DFT results

PBE run on Mg4Al6O12S [I-43m], on the lattice of Cd4Al6O12S finished: nearest-neighbor distance averaged over all atoms = 1.897 Å, mean distance between the magnesium site and the 3 closest atoms = 2.083 Å
PBEsol run on eta-InCu2 [P63/mmc], on the lattice of Ni2In finished: nearest-neighbor distance averaged over all atoms = 2.494 Å, mean distance between the Cu site and its first-shell neighbors = 2.701 Å
PBE run on NbScO4 [Cmmm], +3% uniaxial strain along [010], other dimensions held finished: nearest-neighbor distance averaged over all atoms = 2.015 Å, shortest O nearest-neighbour distance = 1.976 Å, maximum distance from O to its first-shell neighbors = 2.259 Å
PBE run on GeGaSbTe4, 2D sheet, +3.6% biaxial strain in its plane finished: nearest-neighbor distance averaged over all atoms = 2.954 Å, vertical height h between the lowest and highest atoms = 10.16 Å, shortest Ga nearest-neighbour distance = 2.816 Å, maximum distance from Ga to its first-shell neighbors = 3.166 Å
PBE run on MgGeO3 [C2/m], +1.5% uniaxial strain along [100], other dimensions held finished: nearest-neighbor distance averaged over all atoms = 1.823 Å, shortest Ge nearest-neighbour distance = 1.735 Å, maximum distance from Ge to its first-shell neighbors = 1.843 Å
PBEsol run on ZrTiO4 [Pmn21], +2.25% shear strain between [100] and [010] finished: nearest-neighbor distance averaged over all atoms = 1.884 Å, shortest O nearest-neighbour distance = 1.791 Å, maximum distance from O to its first-shell neighbors = 2.112 Å
PBE run on MoGeSi [Cmcm], +2% biaxial strain in the (010) plane, other dimensions held finished: nearest-neighbor distance averaged over all atoms = 2.651 Å, shortest Mo nearest-neighbour distance = 2.686 Å, maximum distance from Mo to its first-shell neighbors = 2.754 Å
PBEsol run on GeSi2C2Sn [P3m1], +3.6% biaxial strain in the (0001) plane, other dimensions held finished: nearest-neighbor distance averaged over all atoms = 2.017 Å, shortest Si nearest-neighbour distance = 1.874 Å, maximum distance from Si to its first-shell neighbors = 2.162 Å
PBE run on HgNiLaSi [Cmmm], on the lattice of LaNiZnSi finished: nearest-neighbor distance averaged over all atoms = 2.511 Å, mean distance between the mercury site and the 4 closest atoms = 2.576 Å
PBEsol run on NbN [Fm-3m], on the lattice of ZrN finished: nearest-neighbor distance averaged over all atoms = 2.276 Å, mean distance between the niobium site and the 6 closest atoms = 2.276 Å
PBEsol run on TlGaSeTe, sheet finished: nearest-neighbor distance averaged over all atoms = 2.638 Å, vertical height h between the lowest and highest atoms = 5.260 Å, cell parameter a = 4.039 Å, mean distance between the thallium site and the 4 closest atoms = 2.780 Å
PBEsol run on PbSnSi2O8 [Pmmm], on the lattice of SnGeSi2O8 finished: nearest-neighbor distance averaged over all atoms = 1.786 Å, mean distance between the lead site and the 6 closest atoms = 2.037 Å
PBE+D3(BJ) run on W2SSe3 [P-6m2], -3% uniaxial strain along [11-20], other dimensions held finished: nearest-neighbor distance averaged over all atoms = 2.479 Å, shortest S nearest-neighbour distance = 2.403 Å, maximum distance from S to its first-shell neighbors = 2.422 Å
PBE run on HfO2 [P42/nmc], +2% biaxial strain in the (001) plane, other dimensions held finished: nearest-neighbor distance averaged over all atoms = 2.081 Å, shortest O nearest-neighbour distance = 2.081 Å, maximum distance from O to its first-shell neighbors = 2.081 Å
PBE run on Sn2ZnNi [P-3m1], -3% biaxial strain in the (0001) plane, other dimensions held finished: nearest-neighbor distance averaged over all atoms = 2.572 Å, shortest Ni nearest-neighbour distance = 2.535 Å, maximum distance from Ni to its first-shell neighbors = 2.609 Å
PBE run on Pd2FeMn [P4/mmm], on the lattice of MnFeNi2 finished: nearest-neighbor distance averaged over all atoms = 2.527 Å, mean distance between the palladium site and the 12 closest atoms = 2.527 Å